First-principles data

At the PBE level, CsReRuP2 (I-4m2) shows a net moment of 0.00 μB per atom.
According to r2SCAN+rVV10, RbLuSe2 (R-3m) has a net moment of 0.00 μB per atom.
At the r2SCAN level, LaTa6Ru3 (P4/mmm) (remark: the magnetic order is undecided) shows a net moment of 0.07 μB per atom.
According to PBEsol, SmRuGe (P4/nmm) (remark: 4f moments left out) has a net moment of 0.00 μB per atom.
At the r2SCAN level, K3GaO3 (C2/m) shows a net moment of 0.00 μB per atom.
At the r2SCAN+rVV10 level, B1 YSe shows a net moment of 0.00 μB per atom.
According to r2SCAN, Ca2LaVO6 (Cmc21) has a net moment of 0.00 μB per atom.
According to r2SCAN, CuMgO2 (C2/m) has a net moment of 0.00 μB per atom.